the gas-phase reaction SnH2(py) → SnH2 + pyridine, py: pyridine / ωB97M(2)//PBE0-D3(BJ) (remark: not checked against measurements) / BDE_298 95.7 kJ mol⁻¹
gas-phase reaction S(OH) → S + OH / ωB97M-V//PBE0-D3(BJ) (remark: not checked against measurements) / BDE_298 328.9 kJ mol⁻¹ / G(products) − G(reactants) at 298 K and 1 bar 296 kJ mol⁻¹ / G(products) − G(reactants) at 500 K and 1 bar 272 kJ mol⁻¹ / G(products) − G(reactants) at 700 K and 1 bar 248 kJ mol⁻¹
gas-phase reaction AlMe2(CF3) → AlMe(CF3) + Me / ωB97M-V//PBE0-D3(BJ) (remark: not checked against measurements) / BDE_298 359.6 kJ mol⁻¹ / G(products) − G(reactants) at 298 K and 1 bar 317 kJ mol⁻¹ / G(products) − G(reactants) at 500 K and 1 bar 286 kJ mol⁻¹ / G(products) − G(reactants) at 700 K and 1 bar 255 kJ mol⁻¹
gas-phase reaction TaCl4(NH2) → TaCl3(NH2) + Cl / ωB97M-V//PBE0-D3(BJ) / BDE_298 374.0 kJ mol⁻¹ / G(products) − G(reactants) at 298 K and 1 bar 327 kJ mol⁻¹ / G(products) − G(reactants) at 500 K and 1 bar 295 kJ mol⁻¹ / G(products) − G(reactants) at 700 K and 1 bar 264 kJ mol⁻¹